r2SCAN+rVV10 gives the reaction Si-CH3 + H2O → Si-OH + CH4 of one molecule with one Si-CH3 bond in organosilicate glass (SiCOH) with two methyl groups to three Si (modelled as Si27C18O45H54) (at one 1.84 Å bond picked as typical, with the attacked Si bonded to 3 O and 1 C, and the leaving C to 3 H and 1 Si at angles of 109°, 110° and 113° to the bond, in the product) (remark: the glass is a bond-switching model) a Si(attacked)–O(molecule) distance of 1.63 angstrom.